According to DD-PBE0, amorphous indium gallium oxide (In:Ga = 1:2 in atomic ratio) with interstitial fluorine (site where it relaxes to a fluoride ion in charge state -1, F coordinated to two In atoms at 2.10 and 2.10 Å, EF at the CBM, relative to ½F2) (remark: a learned potential made the glass; not checked against measurements; one site in one model) has a formation energy (charge -1) of -3.72 eV.
According to r²SCAN+rVV10//rev-vdW-DF2, the (111) facet of dinickel silicide (Ni2Si) in #62 (outer planes as cut: Si/Ni2/Si/Si at depths of 0.0/0.2/0.4/0.6 Å, axes: 5.0 × 3.7 × 7.0 Å) (remark: not checked against measurements) has a work function of 4.80 eV. As measured, Ni2Si (Pnma) has a work function of 4.94 eV.
According to r²SCAN ΔSCF on r²SCAN+rVV10 geometries, an I atom (bonded to Hf, and to 2 Ru of the surface; one of 2 alike) of intact adsorbed HfI4 on clean (110) surface of RuAl (surface coverage 1.00 nm⁻²) (remark: not checked against measurements; partly dissociated, with a bond stretched by over 18%) has a core-level I 3d5/2 binding-energy shift (relative to I bonded to Hf in gaseous HfI4, after adding the adsorbate-free surface's work function) of -1.69 eV, an initial-state part of the I 3d5/2 shift (relative to I bonded to Hf in gaseous HfI4, after adding the adsorbate-free surface's work function) of 0.71 eV and a final-state (screening) part of the I 3d5/2 shift (relative to I bonded to Hf in gaseous HfI4, after adding the adsorbate-free surface's work function) of -2.40 eV.
At the ωB97M(2)//PBE0-D3(BJ) level, the gas-phase reaction La(Me-amd)3 + H2O → La(OH)(Me-amd)2 + HMe-amd (Me-amd: N,N'-dimethylacetamidinato) (remark: not checked against measurements; the saddle lies below the separated products; the reactants first form a complex; the barrier from the reactants' complex may be much higher) shows an activation enthalpy at 298 K (one step, from separated reactants) of -65.2 kJ/mol.
According to r²SCAN+rVV10//rev-vdW-DF2, the reaction cyclo[C(CH2CH3)CH2CH2CH2CHCH]* → cyclo[C(CH2CH3)CH2CH2CHCHCH]* + H* on Ru(10-15) (remark: not checked against measurements) has a reaction energy (each species adsorbed separately) of -0.41 eV.
According to ωB97X-D3(BJ), gas-phase ligand exchange between AlCl3 and SiH(CH3)3 to form AlHCl2 and SiCl(CH3)3 has an activation entropy at 298 K and 1 bar (from separated reactants, singlet path) of -160.1 J/(mol K) and a zero-point contribution to the activation enthalpy (from separated reactants, singlet path) of 4.1 kJ/mol.
According to r²SCAN+rVV10//rev-vdW-DF2, the elementary step Al(CH3CH(CH2)CH3)2* + RhCl(CO)2* → Al(CH3CH(CH2)CH3)2Cl* + Rh(CO)2* on RhAl(110) with mixed Al/Rh termination (remark: the same calculation in rev-vdW-DF2 missed its lab check) has an activation barrier from the separately adsorbed reactants of 0.48 eV.
According to HSE06 (partly with r²SCAN force constants) + T-matrix and Boltzmann transport, a germanium atom occupying an arsenic lattice site (Ge_As) in cubic boron arsenide (charge state -1, free-carrier scattering neglected, defect concentration 1 × 10²⁰ cm⁻³) (remark: the same calculation in r2SCAN missed its lab check on dopants that give free carriers; the change in the bonds probably reaches beyond the atoms calculated) has a mean phonon-defect scattering rate from the mass change alone (1.5 THz) of 0.00021 ns⁻¹, a mean phonon-defect scattering rate from the mass change alone (2 THz) of 0.00070 ns⁻¹, a mean phonon-defect scattering rate from the mass change alone (3 THz) of 0.0045 ns⁻¹, a mean phonon-defect scattering rate from the mass change alone (4 THz) of 0.025 ns⁻¹, a mean phonon-defect scattering rate from the mass change alone (6 THz) of 0.19 ns⁻¹ and a mean phonon-defect scattering rate from the mass change alone (8 THz) of 0.25 ns⁻¹.
According to CCSD(T)//ωB97X-D3(BJ), the gas-phase DI channel e⁻ + WOI2 → 2e⁻ + WOI⁺ + I (remark: not checked against measurements; some of this molecule's thresholds have a large triples correction) has a thermochemical threshold energy at 0 K of 11.44 eV.
At the rev-vdW-DF2 level, SiH3OCH(CH3)2* dissociation to CH3CH(CH3)O* and SiH3* on the silicon-terminated (021) surface of C49-phase TiSi2 (a < c < b setting) (remark: not checked against measurements) shows a reaction energy (each species adsorbed separately) of -1.37 eV.
At the r²SCAN+rVV10 level, a C atom (in C4H11OSi; bonded to 2 H, O and C) of the adsorbed product of the step O-H* + SiMe3(OEt) → O-SiMe2(OEt)* + CH4 on amorphous SiO2 with 4.1 OH per nm² (coverage 0.69 per nm²) (remark: one small patch, and a learned potential made the glass; the surface is metastable, as it has a lower form; the product may have lower forms) shows a bond length C-H of 1.09 Å, a bond length C-O of 1.44 Å, a bond length C-C of 1.51 Å and a height above the adsorbate-free surface's top heavy atom of -0.5 Å.
According to LC-ωPBE-D3(BJ)/SMD//B3LYP-D4, the aqueous cleavage of the Si-N bond of Si(NH2)-NH at a corner of the cage Si4(NH)6, whose other corners bear H (a cluster model of silicon nitride) by water (helped by H3PO4) (3 further explicit waters, etchant at 1 mol/L, associative path) (remark: this method missed its lab check; ωB97M-V's Si-N barriers are far below those from measured etch rates) has a Gibbs energy barrier at 25 °C (largest rise from the reactants or any minimum reached first) of 15.2 kJ/mol and a log10 of the Eyring rate per bond in s⁻¹ (25 °C, 1 mol/L of etchant) of 10.1.
At the a collision-limit estimate on ωB97M(2)//PBE0-D3(BJ) level, the gas-phase reaction InMe2(NMe2) → InMe2 + NMe2 (remark: not checked against measurements) shows a log10 of an upper bound on the high-pressure rate constant in s⁻¹ (200 °C) of -10.3, a log10 of an upper bound on the high-pressure rate constant in s⁻¹ (300 °C) of -5.0 and a log10 of an upper bound on the high-pressure rate constant in s⁻¹ (400 °C) of -1.4.
At the HSE06 level, the chlorine-oxygen pair (Cl_O–O_i) in monoclinic zirconium dioxide in #14 (most stable configuration of each charge state) (remark: not checked against measurements) shows a lowest principal value of the elastic dipole (positive if it expands the crystal) (charge -1, Fermi level at the valence band top) of 1.8 eV, a middle principal value of the elastic dipole (positive if it expands the crystal) (charge -1, Fermi level at the valence band top) of 12.5 eV and a highest principal value of the elastic dipole (positive if it expands the crystal) (charge -1, Fermi level at the valence band top) of 18.9 eV.
At the RPBE+D4 level, H at the coincidence interface of Cu(111) with two sheets of graphene (one solute atom per 0.66 nm², matched at 12:13 surface cells, rotated by 16.1°, graphene strained by -1.5% and -1.5%) (remark: not checked against measurements; an idealized interface, with no sites tried inside the graphene) shows a segregation energy from an interstitial site in bulk Cu (negative if bound) (most stable site) of -0.59 eV.
At the r²SCAN-D4//ωB97X-D3(BJ) level, the gas-phase silylation Ti(CH3)Cl3 + Si2H6 → Ti(SiH3)Cl3 + SiH3CH3 (remark: not checked against measurements; a lower saddle may exist) shows an activation enthalpy at 298 K (from separated reactants, singlet path) of 135.2 kJ/mol.